Computed values

Calculations on the reaction C8H17S* → C8H17* + S* at a full inhibitor layer of 1-octanethiol (bound by OctSH → C8H17S* + ½ H2; 5.7 per nm²) on Ru (0001), bare (1.57 nm² cell) with transition-state theory on optB88-vdW//r²SCAN+rVV10 (remark: r2SCAN+rVV10 missed its lab check on layers' densities and losses; the loss may only thin the layer; the product can fall back, so it assumes a further step that takes 1 s; the products may lie far above their lowest places; with estimated vibrations) yield a log10 of the net rate per site in s⁻¹, ignoring competing reactions (150 °C) of -3.7, a log10 of the net rate per site in s⁻¹, ignoring competing reactions (250 °C) of -3.0, a log10 of the net rate per site in s⁻¹, ignoring competing reactions (350 °C) of -2.6 and a log10 of the net rate per site in s⁻¹, ignoring competing reactions (450 °C) of -2.3.
With transition-state theory on HSE06-D3(BJ)//r²SCAN+rVV10, we obtain for the reaction O-H* + Ir(MeCp)(chd) → O-Ir(MeCp)(chd·H)* (Ir(MeCp)(chd) = (1,3-cyclohexadiene)(methylcyclopentadienyl)iridium) at a full inhibitor layer of (dimethylamino)trimethylsilane (bound by SiMe3(NMe2) + H* → SiC3H9* + C2H7N; 2.8 per nm²) on a-SiO2 slab with 4.1 surface OH per nm² (1.45 nm² cell, gas at 10 Pa) (remark: not checked against measurements; from a constrained structure, not a true saddle; one patch of a glass that a learned potential made; the final products' energy is unknown; the slab has a lower form; with estimated vibrations) a log10 of the net rate per site in s⁻¹, ignoring competing reactions (150 °C) of -61.9, a log10 of the net rate per site in s⁻¹, ignoring competing reactions (250 °C) of -50.4 and a log10 of the net rate per site in s⁻¹, ignoring competing reactions (350 °C) of -42.6.
Calculations on the reaction MoCl5 → MoCl4* + Cl* at a full inhibitor layer of acetylacetone (enol) (bound by Hacac + OH* → C5H7O2* + H2O; 3.3 per nm²), less one molecule per cell, on a-HfO2 slab with 6.7 surface OH per nm² (1.19 nm² cell, gas at 10 Pa) with transition-state theory on rev-vdW-DF2//r²SCAN+rVV10 (remark: not checked against measurements; from a constrained structure, not a true saddle; one patch of a glass that a learned potential made; other bonds change too; the inhibitors move aside, over an unknown barrier; the product can fall back, so it assumes a further step that takes 1 s; the top may be a constrained point on the way into the layer; with estimated vibrations) yield a log10 of the net rate per site in s⁻¹, ignoring competing reactions (250 °C) of -1.6.
With transition-state theory on optB88-vdW//r²SCAN+rVV10, we obtain for the reaction C6H6N* + NH3 → aniline + NH2* at a full inhibitor layer of aniline (bound by aniline → C6H6N* + ½ H2; 2.7 per nm²) on W (110), bare (1.48 nm² cell, gas at 10 Pa) (remark: r2SCAN+rVV10 missed its lab check on layers' densities and losses; includes a rearrangement of the surface; the loss may only thin the layer) a log10 of the net rate per site in s⁻¹, ignoring competing reactions (150 °C) of -7.6, a log10 of the net rate per site in s⁻¹, ignoring competing reactions (250 °C) of -4.8, a log10 of the net rate per site in s⁻¹, ignoring competing reactions (350 °C) of -3.1 and a log10 of the net rate per site in s⁻¹, ignoring competing reactions (450 °C) of -2.3.
With transition-state theory on r²SCAN+rVV10, we obtain for the reaction HfCp(NMe2)3 → Hf(C5H5)(NMe2)2* + NMe2* (HfCp(NMe2)3 = (cyclopentadienyl)tris(dimethylamido)hafnium) at a full inhibitor layer of butanoic acid (bound by nPrCOOH → C4H7O2* + ½ H2; 6.1 per nm²), less one molecule per cell, on Cu (111), bare (1.48 nm² cell, gas at 10 Pa) (remark: not checked against measurements; a higher saddle may lie on the way; a surface atom is drawn up, over an unknown barrier; an unconfirmed saddle; the product can fall back, so it assumes a further step that takes 1 s; with estimated vibrations) a log10 of the net rate per site in s⁻¹, ignoring competing reactions (150 °C) of -50.9, a log10 of the net rate per site in s⁻¹, ignoring competing reactions (250 °C) of -44.5 and a log10 of the net rate per site in s⁻¹, ignoring competing reactions (350 °C) of -40.1.
Calculations on the reaction Mo(PhEt)2 → Mo(PhEt)* + PhEt (Mo(PhEt)2 = bis(ethylbenzene)molybdenum) on wurtzite CoO(0001) with 5.7 bridging OH per nm² (a model of cobalt's native oxide) (1.40 nm² cell, gas at 10 Pa) with transition-state theory on optB88-vdW//r²SCAN+rVV10 (remark: r2SCAN+rVV10 missed its lab check on sticking probabilities; a lower path may exist; this method nearly closes the oxide's gap) yield a log10 of the net rate per site in s⁻¹, ignoring competing reactions (150 °C) of 3.6, a log10 of the net rate per site in s⁻¹, ignoring competing reactions (250 °C) of 2.7, a log10 of the net rate per site in s⁻¹, ignoring competing reactions (350 °C) of 2.1 and a log10 of the net rate per site in s⁻¹, ignoring competing reactions (450 °C) of 1.7.
With transition-state theory on optB88-vdW//r²SCAN+rVV10, we obtain for the reaction Si-H* + Hf(MeCp)2Me(OMe) → Si-Hf(MeCp)2Me* + MeOH (Hf(MeCp)2Me(OMe) = methoxo(methyl)bis(methylcyclopentadienyl)hafnium) on hydrogen-terminated silicon (110) surface with one H atom on each topmost Si (1.25 nm² cell, gas at 10 Pa) (remark: r2SCAN+rVV10 missed its lab check on sticking probabilities; a lower path may exist; the saddle may be that of another motion; with estimated vibrations) a log10 of the net rate per site in s⁻¹, ignoring competing reactions (150 °C) of -21.2, a log10 of the net rate per site in s⁻¹, ignoring competing reactions (250 °C) of -17.6, a log10 of the net rate per site in s⁻¹, ignoring competing reactions (350 °C) of -15.2 and a log10 of the net rate per site in s⁻¹, ignoring competing reactions (450 °C) of -13.4.
Calculations on the reaction [C8H17S]* + Ru(EtCp)2 → EtCp* + [C8H17S]Ru(EtCp) (Ru(EtCp)2 = bis(ethylcyclopentadienyl)ruthenium) at a full inhibitor layer of 1-octanethiol (bound by OctSH → C8H17S* + ½ H2; 5.6 per nm²), less one molecule per cell, on clean (100) surface of TiN (1.78 nm² cell, gas at 10 Pa) with transition-state theory on rev-vdW-DF2//r²SCAN+rVV10 (remark: not checked against measurements; from a constrained structure, not a true saddle; the final products' energy is unknown; the reference layer relaxed to a lower form; with estimated vibrations) yield a log10 of the net rate per site in s⁻¹, ignoring competing reactions (150 °C) of -92.5, a log10 of the net rate per site in s⁻¹, ignoring competing reactions (250 °C) of -75.0 and a log10 of the net rate per site in s⁻¹, ignoring competing reactions (350 °C) of -63.1.
With transition-state theory on optB88-vdW//r²SCAN+rVV10, we obtain for the reaction N-H* + HfCl4 → N-HfCl3* + HCl at a full inhibitor layer of pinacolborane (bound by HBpin + H* → BC6H12O2* + H2; 1.7 per nm²) on amorphous Si3N4 film surface with NH2 and NH site densities of 4.3 and 4.3 nm⁻², respectively (1.16 nm² cell, gas at 10 Pa) (remark: not checked against measurements; an unconfirmed saddle; its edge-sharing tetrahedra may be unusually reactive; one patch of a glass that a learned potential made; the separated products may be too high; the slab has a lower form; with estimated vibrations) a log10 of the net rate per site in s⁻¹, ignoring competing reactions (150 °C) of -1.8, a log10 of the net rate per site in s⁻¹, ignoring competing reactions (250 °C) of 1.3 and a log10 of the net rate per site in s⁻¹, ignoring competing reactions (350 °C) of 2.3.
With transition-state theory on rev-vdW-DF2//r²SCAN+rVV10, we obtain for the reaction Mo(PhEt)2 → Mo(PhEt)* + PhEt (Mo(PhEt)2 = bis(ethylbenzene)molybdenum) on a-MoO3 surface (4.1 OH nm⁻²) representing the native oxide of molybdenum (1.46 nm² cell, gas at 10 Pa) (remark: this method missed its lab check on sticking probabilities; a lower path may exist; an upper limit; from a constrained structure, not a true saddle; one patch of a glass that a learned potential made; the final products' energy is unknown; the product isn't quite the equation's; with estimated vibrations) a log10 of the net rate per site in s⁻¹, ignoring competing reactions (150 °C) of 2.1, a log10 of the net rate per site in s⁻¹, ignoring competing reactions (250 °C) of 3.8, a log10 of the net rate per site in s⁻¹, ignoring competing reactions (350 °C) of 4.1 and a log10 of the net rate per site in s⁻¹, ignoring competing reactions (450 °C) of 4.0.
With transition-state theory on r²SCAN+rVV10, we obtain for the reaction Mo(PhEt)* + H2 → Mo(H2)* + PhEt (with the co-reactant's H-H bond parted) on AlN(0001), with NH2 on three in four of the top Al atoms and NH3 on the rest, carrying the product of Mo(PhEt)2 → Mo(PhEt)* + PhEt (1.00 nm² cell, gas at 10 Pa) (remark: not checked against measurements; a lower path may exist; from a constrained structure, not a true saddle; its electronic state is in doubt; the polar slab has an unscreened field; the precursor's own reaction is doubtful; with estimated vibrations) a log10 of the net rate per site in s⁻¹, ignoring competing reactions (150 °C) of -9.9, a log10 of the net rate per site in s⁻¹, ignoring competing reactions (250 °C) of -6.2, a log10 of the net rate per site in s⁻¹, ignoring competing reactions (350 °C) of -3.7 and a log10 of the net rate per site in s⁻¹, ignoring competing reactions (450 °C) of -2.0.
Calculations on the reaction C4H10N* + H2 → BuNH2 + H* at a full inhibitor layer of butylamine (bound by BuNH2 → C4H10N* + ½ H2; 5.9 per nm²) on bare Mo(110) (1.54 nm² cell, gas at 10 Pa) with transition-state theory on r²SCAN+rVV10 (remark: this method missed its lab check on layers' densities and losses; a barrierless path may exist; a higher saddle may lie on the way; the loss may only thin the layer) yield a log10 of the net rate per site in s⁻¹, ignoring competing reactions (150 °C) of -9.0, a log10 of the net rate per site in s⁻¹, ignoring competing reactions (250 °C) of -3.6, a log10 of the net rate per site in s⁻¹, ignoring competing reactions (350 °C) of -0.4 and a log10 of the net rate per site in s⁻¹, ignoring competing reactions (450 °C) of 1.1.
Calculations on the reaction Ru(tmm)(CO)3 → Ru(tmm)(CO)2* + CO (Ru(tmm)(CO)3 = tricarbonyl(trimethylenemethane)ruthenium) at a full inhibitor layer of acetylacetone (enol) (bound by Hacac + OH* → C5H7O2* + H2O; 2.5 per nm²) on disordered RuO2 layer on Ru(0001), with 3.8 OH per nm² (a model of ruthenium's native oxide) (1.57 nm² cell, gas at 10 Pa) with transition-state theory on r²SCAN+rVV10 (remark: not checked against measurements; from a constrained structure, not a true saddle; its electronic state is in doubt; one patch of a glass that a learned potential made; the constraint may raise the top; the true top may be higher; with estimated vibrations) yield a log10 of the net rate per site in s⁻¹, ignoring competing reactions (150 °C) of -7.1, a log10 of the net rate per site in s⁻¹, ignoring competing reactions (250 °C) of -5.9 and a log10 of the net rate per site in s⁻¹, ignoring competing reactions (350 °C) of -5.1.
Calculations on the reaction Ru(dmbd)(CO)2* + H2 → Ru(dmbd)(CO)(H2)* + CO on hydroxylated monoclinic ZrO2(-111), with 4.5 bridging OH per nm², carrying the product of Ru(dmbd)(CO)3 → Ru(dmbd)(CO)2* + CO (1.33 nm² cell, gas at 10 Pa) with transition-state theory on optB88-vdW//r²SCAN+rVV10 (remark: not checked against measurements) yield a log10 of the net rate per site in s⁻¹, ignoring competing reactions (150 °C) of -15.0, a log10 of the net rate per site in s⁻¹, ignoring competing reactions (250 °C) of -11.4, a log10 of the net rate per site in s⁻¹, ignoring competing reactions (350 °C) of -9.0 and a log10 of the net rate per site in s⁻¹, ignoring competing reactions (450 °C) of -7.2.
Calculations on the reaction [C6H6N]* + MoCl5 → Cl* + [C6H6N]MoCl4 at a full inhibitor layer of aniline (bound by aniline → C6H6N* + H*; 4.5 per nm²) on clean (001) surface of C54-type TiSi2 (1.57 nm² cell, gas at 10 Pa) with transition-state theory on optB88-vdW//r²SCAN+rVV10 (remark: not checked against measurements; from a constrained structure, not a true saddle; the adsorbed precursor is ionized, so this holds only at about one per cell; the slab has a lower form; with estimated vibrations) yield a log10 of the net rate per site in s⁻¹, ignoring competing reactions (250 °C) of -13.8, a log10 of the net rate per site in s⁻¹, ignoring competing reactions (400 °C) of -11.3 and a log10 of the net rate per site in s⁻¹, ignoring competing reactions (550 °C) of -9.6.